Calculated properties

With r²SCAN, we obtain for a Sc3MnAl3Si2(10-10) slab in P-62m, No. 189 (5.7 Å thick film) (remark: not the ground state) a surface formation energy of 1.57 J/m².

With SevenNet-0+D3(BJ) (machine-learned potential), we obtain for a M'-YbTaO4(0 1 0) slab (16.0 Å thick film) a surface formation energy of 0.77 J/m².

With HSE06, we obtain for the (010) surface of CaPdCd in Pnma (8.6 Å film) (remark: doubtful: it includes the strain energy of another functional's geometry) a surface formation energy of 0.86 J/m².

With PET-OMat-S (machine-learned potential), we obtain for the (010) surface of Sc2IrCoGa4 in Amm2 (8.1 Å film) a surface formation energy of 1.45 J/m².

With MACE-MPA-0 (machine-learned potential), we obtain for the (10-10) surface of UPtSn in P-62m (6.3 Å film) a surface formation energy of 1.22 J/m².

Calculations on a V3SiC(0 0 1) slab in Pnma, No. 62 (11.1 Å thick film) with PET-OMAD-S (machine-learned potential) yield a surface formation energy of 2.72 J/m².

Calculations on the (010) surface of Sc7Ge2Te2 in Imm2 (13.7 Å film) with r²SCAN yield a surface formation energy of 1.48 J/m².

Calculations on a BaCaCdPAs(0 1 0) slab in Cmc2_1, No. 36 (8.6 Å thick film) with PBEsol yield a surface formation energy of 0.73 J/m².